magnesium cadmium zinc oxide (MgCdZnO3) in P3m1, uniaxial strain ε = -1.5% along [1-100] by PBEsol on HSE06 bands+SOC -> electron mobility averaged over all directions at 300 K 194.7 cm²/Vs, longitudinal electron mobility (parallel to stress, 300 K) 170.6 cm²/Vs, μ_n (⊥ stress, avg., 300 K) 206.7 cm²/Vs
SrZnGa intermetallic in P63/mmc by PET-OMat-S (machine-learned potential) -> mean atomic volume 25.1 Å³ per atom